| Crystal | System | Method | Remark | Distance between Gd and its nearest neighbor S in the +2 charge state [Å] | off-center displacement of Gd (charge state +2) [Å] | Distance between Gd and its nearest neighbor S in the 0 charge state [Å] | off-center displacement of Gd (charge state 0) [Å] | Distance between Gd and its nearest neighbor S in the -2 charge state [Å] | off-center displacement of Gd (charge state -2) [Å] |
|---|---|---|---|---|---|---|---|---|---|
| stibnite Sb₂S₃ | Gd-on-Sb substitution, 4c Wyckoff site, 5 S neighbors, mean distance 2.70 Å | DD-RSH-CAM | this charge state isn't settled | 2.73 | 0.92 | 2.81 | 0.51 | 2.67 | 0.35 |